formula	space group	case	method	energy relative to the unstrained cell [meV/atom]	uniaxial stress, positive in tension [GPa]
trigonal ZrSSe	P3m1, #156	-2.4% uniaxial strain along [11-20]	optB88-vdW	5.341	-2.992